DFT results

compound; space group; system; method; remark; ionization energy [eV]
KPb2C2O6F; P63/mmc, no. 194; atomically thin sheet, 2L; vdW-DF-C09; -; 5.1
CaS2O6; -; Sc-on-Ca substitution in a sheet, on 1 of 4 sublattice sites; DFT-LDA; -; 2.8
Na2BaSiSe4 (100) surface; I-42m, no. 121; 11.1 Å thick layer; HSE; -; 6.3
CsRbBr2F2 (100) surface; I4mm, no. 107; 4.2 Å thick layer; HSEsol+SOC; -; 5.8
Ga2TeSe; Pnma; sheet, 2 layers; rVV10; -; 5.3
LiInSi2O6 pyroxene (001) surface; -; 5.1 Å thick layer; vdW-DF-C09; -; 6.0
NaSrAs (110) surface; F-43m, no. 216; 10.1 Å thick layer; rVV10; -; 3.7
AgInSeTe (010) surface; Cc, no. 9; 13.3 Å thick layer; TASK; -; 5.5
RhTeCl; C2/m, no. 12; atomically thin sheet, 3L; optB88-vdW; -; 5.3
CdSiN2 (010) surface; Pna21, no. 33; 13.3 Å thick layer; SCAN+rVV10; -; 5.8
WTe2; -; Se substituting for Te in a sheet, 7.14% Se; GGA-PBEsol; doubtful; 4.8
Cs2PoCl2Br4 (101) surface; I4/mmm, no. 139; 6.3 Å thick layer; HISS+SOC; -; 7.2